DFT results

We ran r2SCAN+rVV10 on TlPbCl3 in Cmcm and found that its calculated bandgap is 3.10 eV.